* NH2/NH-terminated amorphous Si3N4 (4.3 NH2/nm², 4.3 NH/nm²), band of the symmetric N-C stretch of CH3 bonded to N (mixed with the rock of CH3 bonded to N; the higher in wavenumber of 2 such; 2 modes per cell) at the reacting site after the step N-H* + Hf(NMe2)4 → N-Hf(NMe2)3* + HNMe2, 1.2 nm² cell: r2SCAN+rVV10 (remark: such values missed their lab check in r2SCAN+rVV10; one small patch, and a learned potential made the glass; the product may have lower forms) harmonic wavenumber of the band's lowest mode 968 cm-1, harmonic wavenumber of the band's highest mode 989 cm-1, harmonic wavenumber (as seen by a field normal to the surface) 984 cm-1, harmonic wavenumber (as seen by a field parallel to the surface) 970 cm-1
* a shorted capacitor of wurtzite AlN (0001) between Ru(0001) electrodes, 8 cation planes thick, hcp Ru strained to fit the film, abrupt single-domain model, with 2/3 N added for each outermost cation at its top interface, polarized away from the top interface: RPBE on r2SCAN+rVV10 geometries (remark: not checked against measurements) out-of-plane electric field in the film (negative if it opposes the polarization) 7.3 MV/cm
* PH* + * → H* + P* on Pt(111), with * a surface site: harmonic transition-state theory on optB88-vdW//rev-vdW-DF2 (remark: the same calculation in rev-vdW-DF2 missed its lab check on barriers; the saddle is mainly another motion than the bond's breaking) log10 of the forward rate constant in s⁻¹ (200 °C) 8.1, log10 of the forward rate constant in s⁻¹ (300 °C) 9.1, log10 of the forward rate constant in s⁻¹ (400 °C) 9.7, log10 of the backward rate constant in s⁻¹ (300 °C, per site at unit coverages) 4.3
* amorphous multicomponent oxide with In, Ga and Zn cations in a mole ratio of 1:1:2, O atom (bonded to 1 Ga and 2 Zn; 2.91 Å from the defect) at interstitial H (charge -1; as H on metal; nearest metals Zn at 1.7 Å, In at 2.0 Å, In at 2.8 Å, Zn at 3.1 Å and Ga at 3.4 Å): LAK on r2SCAN geometries (remark: such values missed their lab check; a learned potential made the glass; usually not the lowest form at this charge) quadrupole coupling C_Q of ¹⁷O 3.99 MHz
* a single Co adatom on Al(111) with Mg in a quarter of its top layer: transition-state theory on r2SCAN+rVV10 (remark: not checked against measurements; the adatom is metastable, as it's lower once it enters or rearranges the surface; functionals disagree on its spin; the added element's arrangement is assumed; the prefactor is assumed, and may be tenfold off) rate per path of exchange with a surface atom (25 °C) 1.3e+07 s⁻¹, rate per path of exchange with a surface atom (100 °C) 1.7e+08 s⁻¹, rate per path of exchange with a surface atom (250 °C) 3.2e+09 s⁻¹, rate per path of exchange with a surface atom (400 °C) 1.6e+10 s⁻¹
* dissociation of adsorbed CH3CH2CHCH2 into adsorbed CH3CHCHCH2 and H on Ir(100): harmonic transition-state theory on optB88-vdW//rev-vdW-DF2 (remark: the same calculation in rev-vdW-DF2 missed its lab check on barriers) log10 of the forward rate constant in s⁻¹ (200 °C) 9.3, log10 of the forward rate constant in s⁻¹ (300 °C) 9.8, log10 of the forward rate constant in s⁻¹ (400 °C) 10.2, log10 of the backward rate constant in s⁻¹ (300 °C, per site at unit coverages) 4.3, log10 of the reaction probability per collision from the gas (300 °C) 0.0
* (-111)-oriented monoclinic ZrO2 with a hydroxylated surface holding 2.3 terminal OH, 2.3 bridged OH and 2.3 H2O per square nanometre, surface O atom (bonded to H and Zr, and to In of the adsorbate; level with the adsorbate-free surface's top heavy atom) beside the adsorbed product of the step O-H* + InMe3 → O-InMe2* + CH4, coverage 0.75 per nm²: HSE06 ΔSCF on r2SCAN+rVV10 geometries (remark: its lab check passed, but had no case like this; the product may have lower forms) core-level O 1s binding energy (from the vacuum level of the adsorbate-free surface, calibrated to one measured line) 536.05 eV, core-level O 1s binding-energy shift (relative to the substrate's own line) 1.54 eV
* lithium in place of an tantalum atom in amorphous Ru37Ta37N26, mean over sites: RPBE on r2SCAN geometries (remark: not checked against measurements; a learned potential made the glass; only 2 sites gave a value) substitution energy (against bulk Li and bulk Ta) 1.04 eV
* shorted ferroelectric capacitor with P4mm KNbO3(001) meeting the terminal Rh plane of RhAl(001) at both interfaces, 16 cation planes thick, ending in NbO2 below and KO above, CsCl-type RhAl strained to fit the film, abrupt single-domain model, polarized toward the top interface, at the interface that the polarization points toward: r2SCAN+rVV10 (remark: not checked against measurements; the electrode is strained by up to 5.6%) areal density of contacts from the film's O to the electrode's Rh 6.3 per nm², shortest length of contacts from the film's O to the electrode's Rh 2.21 Å, mean length of contacts from the film's O to the electrode's Rh 2.21 Å, areal density of contacts from the film's K to the electrode's Rh 31.7 per nm², shortest length of contacts from the film's K to the electrode's Rh 2.60 Å, mean length of contacts from the film's K to the electrode's Rh 3.48 Å
* hafnon (hafnium(IV) silicate), complex of a silicon-on-hafnium antisite and a silicon-on-hafnium antisite, charge +1, spin 1/2, about C1 symmetry, nucleus: O with 1 Si at 1.63 Å and 2 Hf at 2.12 to 2.28 Å, 2.8 Å from the atom with the most spin: DD-PBE0 on HSE06 geometries isotropic ¹⁷O hyperfine coupling a -4.80 MHz, axial ¹⁷O hyperfine coupling b (A∥ = a + 2b) -4.20 MHz, quadrupole coupling eQVzz/h of ¹⁷O 2.84 MHz, net spin on the atom (in its Voronoi cell) 0.021 electrons
* AlH(CH3)2* dissociating to Al(CH3)2* + H* on Al/Cu-terminated θ-CuAl2(101): optB88-vdW//rev-vdW-DF2 (remark: the same calculation in rev-vdW-DF2 missed its lab check; it probably has a faster way to split) activation barrier from the adsorbed reactant 0.13 eV, energy of the transition state relative to the gas-phase reactant -1.25 eV
* 1T-hafnium(IV) sulfide in P-3m1, no. 164, substitutional vanadium impurity at the hafnium site: DD-RSH-CAM (remark: a charge may not be stable; this method missed its lab check on levels) zero phonon line (hole capture at charge -2) 1.89 eV
* gaseous BMe(OtBu), name: (tert-butoxo)(methyl)boron: G0W0@ωB97X-D3(BJ)//ωB97X-D3(BJ) (remark: not checked against measurements) binding energy of occupied level 7 (counted from the highest, with levels of like energy grouped) 13.4 eV, binding energy of occupied level 8 (counted from the highest, with levels of like energy grouped) 13.4 eV, binding energy of occupied level 9 (counted from the highest, with levels of like energy grouped) 14.0 eV, binding energy of occupied level 10 (counted from the highest, with levels of like energy grouped) 14.3 eV, binding energy of occupied level 11 (counted from the highest, with levels of like energy grouped) 14.3 eV, binding energy of occupied level 12 (counted from the highest, with levels of like energy grouped) 14.7 eV
* unsupported 5-cation-layer HfO2 (111) slab cleaved from the cubic Fm-3m phase, with 1 HF taken up on each face per 44 Å² cell: r2SCAN+rVV10 (remark: not checked against measurements; the film left that phase as it relaxed, and what it became depends on the search) effective coordination number in cation layer 1 (counted from the surface, mean of both faces) 6.0, effective coordination number in cation layer 2 (counted from the surface, mean of both faces) 6.9, effective coordination number in cation layer 3 (counted from the surface, mean of both faces) 7.0
* TaN(001)/a-Al2O3/TaN(001) stack with 4.8 extra O atoms per nm², Al atom (bonded to 4 O at 1.74 to 1.84 Å; 2.0 Å from the defect's centre; 4.0 Å into the amorphous Al2O3 from the electrode's outer plane) at an O vacancy (2.0 Å into the amorphous Al2O3 from the electrode's outer plane) in a stack: r2SCAN ΔSCF (remark: atoms' shifts narrowly missed their lab check; one small model of the interface; the stack has a lower, rebuilt form; includes a wider rearrangement of the stack; the oxide's binding energies are probably too high) core-level Al 2p binding energy (from the Fermi level, calibrated to one measured line) 75.47 eV
* gas-phase dissociative electron attachment e⁻ + Zr(OMe)3(OSiMe3) → Zr(OMe)2(OSiMe3)⁻ + OCH3: PBE0-D3(BJ)//ωB97X-D3(BJ) (remark: not checked against measurements) thermochemical threshold energy at 0 K 4.40 eV